Simulation summary

Nb4B2SnAs (P-6m2), (11-20) surface, 8.3 Å film / r2SCAN+SOC / D(E) averaged from about 0.2 eV below to about 0.2 eV above E_F 0.526 states/eV per atom
Mg4PdZn2, film with its surfaces parallel to the (0001) planes, ca. 7 Å thick, in the ordered crystal's own setting / BEEF-vdW / D(E) averaged from about 0.2 eV below to about 0.2 eV above E_F 0.450 states/eV per atom
Ca2Ta2Ni11Pd (I4/mmm) / DFT (PBEsol) / D(E) averaged from about 0.4 eV below to about 0.4 eV above E_F 0.864 states/eV per atom / mixing energy relative to CaTaPd6 and CaTaNi6 in the P4/mmm structure 37.38 meV atom⁻¹
MgAg6Bi (P-6m2) / r2SCAN+SOC / D(E) averaged from about 0.4 eV below to about 0.4 eV above E_F 0.319 states/eV per atom
IrCo2Al, film with its surfaces parallel to the (110) planes, ~7 Å thick, outermost Al replaced by Cu / DFT (r2SCAN) / D(E) averaged from about 0.2 eV below to about 0.2 eV above E_F 0.659 states/eV per atom / spin polarization near E_F -38.55 % / largest on-site spin moment 2.030 Bohr magnetons
Ti4GaC2S (P-6m2) / SOGGA / D(E) averaged from about 0.2 eV below to about 0.2 eV above E_F 0.287 states/eV per atom
L12 Fe3Ge, substitutional copper impurity at the germanium site, substituted fraction x = 1/8 / DFT (r2SCAN) / a-axis length 3.647 angstrom / average bond length at the dopant site (12 nearest neighbors) 2.564 angstrom / relative variation of the volume per atom -1.527 %
Hf2PtSe3Te3 (Cm), 2D sheet, 2-layer stack / r2SCAN+D3(BJ)+SOC (remark: doubtful: the cells may differ in a second way, such as a distortion that only some of them made, so their differences needn't come from the stated change) / ionisation energy 4.7 eV